First-principles data

Calculations on a C atom (bonded to H and 2 C; one of 3 alike) of intact adsorbed pyridine on SiO2 (amorphous, dried, strained and exposed Si, free OH: 1.4/nm²) (adsorbate coverage of 0.69 per nm²) with PBEsol ΔSCF on r2SCAN+rVV10 geometries (remark: its lab check passed, but had no case like this; one small patch, and a learned potential made the glass; the surface is metastable, as it has a lower form; less sure, as electrons probably drifted into a level that the hole pulls down) yield a core-level C 1s binding energy (from the vacuum level of the adsorbate-free surface, calibrated to one measured line) of 292.00 eV.